Computed values

* MoO₂Br₂* → MoO₂Br* + Br* on Mo(110) with 3.6 × 10¹⁴ Br atoms/cm² present beforehand, slab area 1.12 × 10⁻¹⁴ cm² per cell: RPBE//rev-vdW-DF2 (remark: the layer rearranges into a higher form than its reference, and a lower one may exist; it may split as it lands; the saddle has no imaginary mode on a rigid slab) forward activation barrier from the adsorbed reactant 0.20 eV
* CCHCHCHCCHCH₂CO* → CH₂CHCCHCHCHC* + CO* on Rh(111): optB88-vdW//rev-vdW-DF2 (remark: the same calculation in rev-vdW-DF2 missed its lab check) forward activation barrier from the adsorbed reactant 0.86 eV
* reaction CH₂NH₂(a) → CHNH₂(a) + H(a) on IrSi(011), Si termination, b < a < c axis convention: optB88-vdW//rev-vdW-DF2 (remark: the same calculation in rev-vdW-DF2 missed its lab check) forward activation barrier from the adsorbed reactant 0.74 eV
* cleavage of silicon from surface-bound SiCH₃, with CH₃ and Si both staying adsorbed, on θ-CuAl₂(001) terminated by aluminum: rev-vdW-DF2 (remark: this method missed its lab check) forward activation barrier from the adsorbed reactant 0.79 eV
* reaction CH₃CCHCH(a) → CH₂CCHCH(a) + H(a) on PtSi(011), Si termination, b < a < c axis convention: optB88-vdW//rev-vdW-DF2 (remark: the same calculation in rev-vdW-DF2 missed its lab check) forward activation barrier from the adsorbed reactant 1.12 eV
* SiHCl(a) → SiCl(a) + H(a) on the Si-terminated (10-12) face of NbSi₂: rev-vdW-DF2 (remark: this method missed its lab check) forward activation barrier from the adsorbed reactant 0.05 eV
* the reaction Ru(tmm)(CO)3* → Ru(CO)3* + tmm* on Ru(0001) precovered with 3.8 NH per nm², 1.59 nm² cell, tmm: trimethylenemethane: r2SCAN+rVV10//rev-vdW-DF2 (remark: the same calculation in rev-vdW-DF2 missed its lab check on clean surfaces' barriers; an adsorbed state may be short-lived; the barrier may be too high, as the path starts above the reactants' lowest state; DFT didn't follow the whole path) forward activation barrier from the adsorbed reactant 0.94 eV
* CCHCHCHCO* → CHCHCHC* + CO* on Ni(111): r2SCAN+rVV10//rev-vdW-DF2 (remark: the same calculation in rev-vdW-DF2 missed its lab check) forward activation barrier from the adsorbed reactant 0.55 eV
* elementary step RhH(PF₃)₂* → Rh(PF₃)₂* + H* at the Al/Rh-terminated (110) surface of RhAl: r2SCAN+rVV10//rev-vdW-DF2 (remark: the same calculation in rev-vdW-DF2 missed its lab check) forward activation barrier from the adsorbed reactant 0.05 eV
* elementary step Ir(PF₃)₄* → Ir(PF₃)₃* + PF₃* on IrAl(110) with mixed Al/Ir termination: r2SCAN+rVV10//rev-vdW-DF2 (remark: the same calculation in rev-vdW-DF2 missed its lab check; the saddle is mainly another motion than the bond's breaking) forward activation barrier from the adsorbed reactant 0.05 eV
* the reaction CHCC* → CH* + C2* on Si-terminated CoSi2(111) precovered with 8.1 O per nm², 1.12 nm² cell: optB88-vdW//rev-vdW-DF2 (remark: the same calculation in rev-vdW-DF2 missed its lab check on clean surfaces' barriers; the surface itself rearranges; the layer rearranges into a lower form than its reference; an adsorbed state may be short-lived; the layer has a lower arrangement that the search missed; the barrier may be too high, as the path starts above the reactants' lowest state; counts from the reactant's rearranged layer; the top may be too high, as its layer is in a higher form than the reactant's; the search may have missed a lower arrangement of the layer; may include a further rebuilding of the surface) forward activation barrier from the adsorbed reactant 1.91 eV, reverse reaction barrier with respect to separately adsorbed products 0.79 eV
* CHCHC* dissociation to CCHC* and H* on C54-phase TiSi₂(131) with mixed Si/Ti termination (indexed with a < b < c): r2SCAN+rVV10//rev-vdW-DF2 (remark: the same calculation in rev-vdW-DF2 missed its lab check) forward activation barrier from the adsorbed reactant 1.04 eV
* bond scission step CF3C(O)CHC(CF3)O* → CF₃C(O)CC(CF₃)O* + H* on Ir(111), hfac: hexafluoroacetylacetonate: r2SCAN+rVV10//rev-vdW-DF2 (remark: the same calculation in rev-vdW-DF2 missed its lab check) forward activation barrier from the adsorbed reactant 0.70 eV
* decomposition of CHCHCCH* to CHCCH* + CH* on the Si-terminated (10-11) facet of hexagonal-phase MoSi₂: optB88-vdW//rev-vdW-DF2 (remark: the same calculation in rev-vdW-DF2 missed its lab check) forward activation barrier from the adsorbed reactant 1.57 eV
* the reaction SiCl3F* → SiCl2F* + Cl* on Ni/Si-terminated NiSi(111): r2SCAN+rVV10//rev-vdW-DF2 (remark: the same calculation in rev-vdW-DF2 missed its lab check) forward activation barrier from the adsorbed reactant 0.63 eV, E_a,app (from the gas-phase reactant) 0.21 eV
* cleavage of bromine from surface-bound SiBr₄, with SiBr₃ and Br both staying adsorbed, on tetragonal WSi₂(112) terminated by silicon: rev-vdW-DF2 (remark: this method missed its lab check) forward activation barrier from the adsorbed reactant 0.29 eV, E_a,app (from the gas-phase reactant) -0.24 eV
* the reaction Ti(HN(CH3)2)(NH2)(Cp)* → Ti(NH2)(Cp)* + HN(CH3)2* on N/Ti-terminated TiN(100): RPBE//rev-vdW-DF2 forward activation barrier from the adsorbed reactant 0.04 eV
* CH₃C(N)N* → CH₃CN* + N* on Co(0001): r2SCAN+rVV10//rev-vdW-DF2 (remark: the same calculation in rev-vdW-DF2 missed its lab check; the program warned about an electronic state) forward activation barrier from the adsorbed reactant 1.06 eV
* the reaction cyclo[C(CH2CH3)(SiCl)CHCHCHCH]* → (EtCp)* + SiCl* on Ru/Si-terminated CsCl-type RuSi(110): optB88-vdW//rev-vdW-DF2 (remark: the same calculation in rev-vdW-DF2 missed its lab check) forward activation barrier from the adsorbed reactant 0.61 eV
* elementary step Ti(N(CH₃)₂)_ad → Ti_ad + N(CH₃)₂_ad on aluminum-terminated Al₃Ti(110): r2SCAN+rVV10//rev-vdW-DF2 (remark: the same calculation in rev-vdW-DF2 missed its lab check; the program warned about an electronic state) forward activation barrier from the adsorbed reactant 0.95 eV
* reaction Ta((CH3)3CNH)(NH3)* → Ta((CH3)3CN)(NH3)* + H* on N-terminated ε-TaN(10-11): RPBE//rev-vdW-DF2 (remark: the barrier may be too low, as DFT didn't follow the whole path) forward activation barrier from the adsorbed reactant 0.34 eV
* reaction Co(iPr-dad)* → Co(CH3CH(CH3)NCHCNCH(CH3)CH3)* + H* on Co/Si-terminated CoSi(100), iPr-dad: 1,4-diisopropyl-1,4-diazabutadiene: rev-vdW-DF2 (remark: this method missed its lab check; the program warned about an electronic state) forward activation barrier from the adsorbed reactant 0.68 eV
* the reaction Ta(CH3)3Cl2* → Ta(CH2)(CH3)2Cl2* + H* on Si-terminated TaSi2(10-12): rev-vdW-DF2 (remark: this method missed its lab check; the barrier may be too low, as DFT didn't follow the whole path) forward activation barrier from the adsorbed reactant 0.52 eV, E_a,app (from the gas-phase reactant) -0.72 eV
* SiI₂CH₂CHCH₂(ads) → CH₂CHCH₂(ads) + SiI₂(ads) on δ-Ni₂Si(100) with Ni termination, axes b < a < c: RPBE//rev-vdW-DF2 forward activation barrier from the adsorbed reactant 0.86 eV
* elementary step SiHCl* → SiCl* + H* on the Si-terminated (011) surface of MnP-type RhSi (axes b < a < c): rev-vdW-DF2 (remark: this method missed its lab check) forward activation barrier from the adsorbed reactant 0.49 eV
* the reaction AlH(CH3O)* → Al(CH3O)* + H* on Al-terminated Al3Ta(110): optB88-vdW//rev-vdW-DF2 (remark: the same calculation in rev-vdW-DF2 missed its lab check; the saddle is mainly another motion than the bond's breaking; the top lies below the separated reactants or products) forward activation barrier from the adsorbed reactant 0.79 eV
* the reaction Mo(HF)N* → MoN* + HF* on Mo/N-terminated β-Mo2N(001): RPBE//rev-vdW-DF2 (remark: the top lies below the separated reactants or products) forward activation barrier from the adsorbed reactant 0.24 eV
* the reaction Al(N(CH3)2)2Cl* → Al(N(CH3)2)Cl* + N(CH3)2* on Al/Sc-terminated Al3Sc(111): rev-vdW-DF2 (remark: this method missed its lab check) forward activation barrier from the adsorbed reactant 0.66 eV, E_a,app (from the gas-phase reactant) -1.47 eV
* bond scission in CH₂CH* yielding CH₂C* + H* on Si-terminated TiSi(210) (axes chosen so that b < c < a): rev-vdW-DF2 (remark: this method missed its lab check) forward activation barrier from the adsorbed reactant 0.85 eV
* the reaction AlH(CH3)2F* → AlH(CH3)2* + F* on Al-terminated γ-TiAl(110): optB88-vdW//rev-vdW-DF2 (remark: the same calculation in rev-vdW-DF2 missed its lab check) forward activation barrier from the adsorbed reactant 0.64 eV